DFT results

Crystal  Case  Theory  Remark  E_des,total (both gaseous products) [eV]
monoclinic HfO2(-111) hydroxylated with 2.3 terminal OH, 2.3 bridging OH and 2.3 H2O per nm²  etch step *Hf + *OH + HF(g) + NH3(g) → *Hf-F + H2O(g) + NH3(g) (HF turning OH into H2O, with NH3 as the proton's relay), cell area 1.31 nm²  ωB97M-V//r²SCAN+rVV10  not checked against measurements; a better way to the gas may need less; the product is barely a minimum  1.70
amorphous SiO2 with an OH coverage of 4.1 nm⁻²  etch step (*O)SiF3 + HF(g) + HF(g) → *OH + HF(g) + SiF4(g) (HF breaking the last Si-O back bond, with a second HF as the proton's relay; once the site has reacted with 2 HF), initial first coordination shell of one Si: F at 1.56, 1.57, 1.57 Å and O at 1.60 Å, in-plane cell area 1.45 nm²  HSE06-D3(BJ)//r²SCAN+rVV10  not checked against measurements; a better way to the gas may need less; one patch of a glass that a learned potential made; one site of one small amorphous model; the surface is metastable, as it has a lower form  0.78
amorphous InGaZnO4 with an OH coverage of 6.9 nm⁻²  etch step *In + *OH + HF(g) + NH3(g) → *In-F + H2O(g) + NH3(g) (HF turning OH into H2O, with NH3 as the proton's relay, with its F going to In), cell area 1.16 nm²  ωB97M-V//r²SCAN+rVV10  not checked against measurements; a better way to the gas may need less; one patch of a glass that a learned potential made; other bonds change too; the surface is metastable, as it has a lower form  1.47